We ran optPBE-vdW on Pd3AuZn (C2/c) and found that its density of states within about 0.2 eV of the Fermi level is 0.434 states/eV per atom. We ran rev-vdW-DF2 on B2 PdAl (Pm-3m) (under uniaxial strain of +0.5% in the [111] direction) and found that its computed band gap is 0.00 eV. We ran r²SCAN on Ti5Ni3 (P4/mmm) (biaxial ε∥ = +2.4%, (001) plane) and found that its strain normal to the (001) plane is -3.640 %. We ran LDA on AlGa (R-3m) (-0.5% biaxial strain in the (0001) plane) (remark: doubtful: the k-mesh, or the interpolation on it, may be too coarse) and found that its lowest optical phonon at the zone centre (negative if imaginary) is 88.98 cm⁻¹. When Zr2Ir2Zn (P4/mbm) is calculated with r²SCAN, the density of states within about 0.2 eV of the Fermi level is 0.760 states/eV per atom. We ran r²SCAN on disodium selenate (Cmcm) (under uniaxial strain of -1.5% in the [010] direction) and found that its lattice constant a is 5.887 Å, its lattice constant b is 9.056 Å, its lattice constant c is 7.100 Å, its density is 3.315 g/cm³, its mean distance to the nearest neighbour is 1.832 Å and its shortest distance from O to its first shell of neighbours is 1.642 Å. As measured, unstrained Na2SeO4 (Fddd) has a density of 3213 kg/m³, or 3.213 g/cm³ (290 K). We ran MS2 on Fe2Rh3Ge (P-3m1) and found that its density of states within about 0.4 eV of the Fermi level is 0.758 states/eV per atom, its spin polarisation near the Fermi level is -53.79 % and its largest spin moment on one atom is 3.145 μB. We ran rev-vdW-DF2 on PbSnTe2 (P2_1/m) (remark: doubtful: it relaxed to a cell whose proportions differ from the given one's by over 8%) and found that its volume is 33.4 Å³/atom.